Compound & Symmetry & System & Functional & Remark & Result \\
\hline
C & Fd-3m & Co on C's site, charge -2, spin 3/2, about Td symmetry, nucleus: C with 3 C at 1.49 Å and 1 Co at 1.78 Å, 1.78 Å from the atom with the most spin, mean of 4 alike & DD-PBE0 on HSE06 geometries & - & isotropic ¹³C hyperfine coupling a -4.51 MHz; axial ¹³C hyperfine coupling b (A∥ = a + 2b) 5.95 MHz; net spin on the atom (in its Voronoi cell) 0.129 electrons \\
4H-silicon carbide & P63mc, no. 186 & interstitial silicon, 4H polytype, charge +1, spin 1/2, about C1 symmetry, nucleus: C with 4 Si at 1.87 to 1.90 Å, 6.64 Å from the atom with the most spin & r2SCAN on HSE06 geometries & this charge is never the stable one; probably depends on the cell's size; sensitive to the k-mesh; rough, as it's sensitive to the k-mesh; in a test radical the isotropic part was over 25% off the all-electron value & isotropic ¹³C hyperfine coupling a 29.5 MHz; axial ¹³C hyperfine coupling b (A∥ = a + 2b) -0.36 MHz \\